Q: What does DFT-r2SCAN give for the point defect V(Fe)^{0} (site 3 of 3) in IrFe3Sr4Si4 [#115] (24-atom supercell, referenced to the pure elements)?
A: The ΔEf is 0.6 eV.